Computed values

| formula | system | method | remark | pKa at 25 °C |
|---|---|---|---|---|
| the aqueous equilibrium [MoO(O2)2(OH)(H2O)]⁻ ⇌ [MoO2(O2)2]²⁻ + H2O + H⁺ | ligand, in any protonation state: peroxide | r2SCAN-D4/SMD//B3LYP-D4 with 12 explicit outer waters | the same calculation in ωB97M-V/SMD missed its lab check; the method's mean absolute error on like measurements is 2.6 log units | 5.5 |